Computed values

an O vacancy in amorphous InGaZnO4 of low density (5.53 g/cm³) (mean over samples) was studied in DFT-r2SCAN (remark: a learned potential made the glass; not checked against measurements), where its percolation threshold energy for long-range hopping above the most stable site, charge state +2 equals 1.39 eV.